| Formula | Case | Theory | Remark | Isotropic C-13 hyperfine coupling of the atom with the most spin (charge state -1) [MHz] |
|---|---|---|---|---|
| a Si vacancy with added 2 H near the interface of SiO2 on the polar faces of 4H-SiC | 0.7 Å into the 4H-SiC from interface 1, the Si face, (0001), of 4H-SiC against SiO2 | HSE06 hybrid DFT | one site in one model; this method missed its lab check | 92.2 |